AgSbTe (C2/m) by the Boltzmann equation for a metal (on r²SCAN's electron-phonon coupling, with PBEsol's spin-orbit correction) => electronic mean free path ℓ at T = 300 K from r²SCAN, with any spin–orbit coupling correction included 7.0 nm, phonon-limited electrical resistivity at 300 K 120.42 μΩ-cm, 300 K resistivity of 8-nm-wide square nanowires from r2SCAN, corrected for spin-orbit interaction where applicable 167.6 μΩ-cm, electron Drude lifetime τD at T = 300 K from r2SCAN, with spin–orbit correction if any 12.4 fs, resistivity anisotropy ρ_max/ρ_min (r2SCAN, with any spin-orbit correction) 4.35, ρph(300 K) along the best-conducting direction (r2SCAN, SOC-corrected where applicable) 63.95 μΩ-cm
MgHg₃S₄ (I4̄2m), temperature: 900, bands: hse06, carriers: electrons, doping: 19 by perturbation theory (r²SCAN) => ε∞ used in AMSET 7.1
Hf2CN (R-3m) by Eliashberg theory (on r²SCAN's linear response, with PBEsol's spin-orbit correction) => linear specific heat coefficient γel (r2SCAN, incl. any SOC correction) 3.05 mJ/(mol K²), anisotropic Eliashberg Tc (r2SCAN, with any spin-orbit correction) 1.6 K, electron-phonon coupling constant 0.47, superconducting transition temperature from isotropic Eliashberg theory 1.5 K, clean-limit λL (r2SCAN, SOC-corrected where applicable) 34 nm, ξ0 (clean limit, r2SCAN + any SOC correction) 612 nm
Sr2ScRuO6 (C2/m) by DFT (r2SCAN) => energy gain of the most stable spin configuration, collinear or otherwise, over ferromagnetic alignment 65 meV per magnetic atom
In₂Te (P3̄m1) by DFT (r2SCAN) => V/N 31.1 Å³/atom
V₄W₃Al (Pmmm) by DFT (r2SCAN) => V/N 14.4 Å³/atom
Ti₄CN₂ (Cmcm) by DFT (r2SCAN) => heat of formation -1.43 eV/atom
Bi₄Se₃S₃ (Pmc2₁) by strained cells' levels (r²SCAN, without spin-orbit coupling) => DP constant for holes 1.7 eV
Ba₂Ti₆O₁₃ (C2/m) by DFT (r2SCAN) => site magnetic moment (max.) 0.28 Bohr magnetons, magnetization 0.00 T, energy change from FM to the most stable non-FM ordering -13 meV per magnetic atom
alpha-SrGeO₃ by HSE06, with r²SCAN's spin-orbit correction => calculated energy gap of the photodiode's absorbing layer 5.29 eV
PbZrO₄ (I4₁/a), (114) surface by DFT (r2SCAN) => surface energy σ 1.03 J m-2
Gd3FeO6 (Cmc21) by Boltzmann equation in r²SCAN+U => proportion of κ_lat due to intermode phonon tunnelling at 300 K (Boltzmann transport, r²SCAN+U) 8.00 %, mean phonon Γ/ω (r2SCAN+U, 300 K) 2.1 %
SiAsN3 (P21) by DFT (r2SCAN) => density ρ 3.89 g cm⁻³, formation energy with respect to competing phases 373 meV per atom, E_coh per atom 4.61 eV/atom
Sr₃Si₆O₉N₄ (P3) by DFT (r2SCAN) => density ρ 3.64 g cm⁻³, formation energy with respect to competing phases 6 meV per atom, E_coh per atom 6.18 eV/atom
pyrochlore La₂Sn₂O₇, temperature: 300 by Boltzmann equation in the hybrid HSE06 => orientationally averaged κph at T = 300 K from the BTE with HSE06 force constants 6.45 W m-1 K-1, phonon thermal conductivity κph in the direction where it is lowest, from the Boltzmann equation with HSE06 at 300 K 6.45 W m-1 K-1, κL,max/κL,min at 300 K (HSE06, BTE) 1.00, average phonon linewidth as a percentage of frequency at 300 K from a BTE calculation at the HSE06 level 2.30 %, off-diagonal share of the lattice thermal conductivity at 300 K in an HSE06 BTE calculation 7.00 %
GeO (P2₁2₁2₁) by r²SCAN+rVV10 => bulk modulus B0 37 GPa